{"compound": "La4BC4N", "space_group": "Pm, monoclinic", "method": "GGA-PBE", "E_f [eV per atom]": -0.40}
{"compound": "Ti3Ni16Ru4P6", "space_group": "C2", "method": "r²SCAN", "magnetic moment per atom [Bohr magnetons per atom]": 0.00}